First-principles data

DFT-PBE run on Cu2NbO6Sb (R-3, rhombohedral) finished: formation energy per atom = -1.4 eV/atom
DFT-PBEsol run on MnP-type NiSi (Pnma) finished: formation energy per atom = -0.6 eV/atom [experiment: formation enthalpy = -20.6 kcal/mol (298 K)]